First-principles data

monoclinic Al$_{3}$Ca$_{2}$GaLa$_{2}$Si$_{4}$ [Cm]; r2SCAN+SOC (remark: doubtful: it includes the strain energy of another functional's geometry); energy of formation: -0.58 eV per atom
tetragonal CsRb$_{3}$Te$_{2}$ [P$\bar{4}$m2]; rMS-RPBEl; energy of formation: -1.06 eV per atom
Co2SiGe2 [P-3m1]; GGA-PBEsol; energy of formation: -0.30 eV per atom
HfW2Si6 [C222]; PET-OMat-S (machine-learned potential); energy of formation: -0.32 eV per atom
orthorhombic AlGaSb$_{2}$ [Pmn2$_{1}$]; PET-OMat-S (machine-learned potential); energy of formation: -0.14 eV per atom
cubic OsPPd [F$\bar{4}$3m]; GGA-PBEsol; energy of formation: -0.25 eV per atom
monoclinic AlAuS$_{2}$ [P2/c]; mBEEF (remark: doubtful: it includes the strain energy of another functional's geometry); energy of formation: -0.77 eV per atom
monoclinic ClH$_{2}$S$_{2}$Y [P2$_{1}$/m]; BEEF-vdW; energy of formation: -1.21 eV per atom
PbGe3O8 [Cmmm]; r2SCAN+rVV10 (remark: doubtful: it includes the strain energy of another functional's geometry); energy of formation: -1.64 eV per atom
SrAg2SiSTe3 [Cm]; MACE-MPA-0 (machine-learned potential); energy of formation: -0.58 eV per atom
monoclinic hafnium tritelluride [P2$_{1}$/m]; r2SCAN+D3(BJ)-ATM; energy of formation: -0.73 eV per atom
cubic RuTiV$_{2}$ [F$\bar{4}$3m]; rSCAN (remark: doubtful: it includes the strain energy of another functional's geometry); energy of formation: -0.30 eV per atom
orthorhombic Al$_{2}$PSb [Pmc2$_{1}$]; PET-MAD-S 1.6 (machine-learned potential); energy of formation: -0.43 eV per atom
triclinic Al$_{3}$GaO$_{12}$Y$_{4}$ [P$\bar{1}$]; HSE; energy of formation: -3.32 eV per atom
tetragonal strontium titanium trioxide; LDA; energy of formation: -3.60 eV per atom [expt.: SrTiO3 (Pm-3m): formation enthalpy -398.9 kcal/mol]
hexagonal AgAsLa [P6$_{3}$/mmc]; r²SCAN; energy of formation: -0.92 eV per atom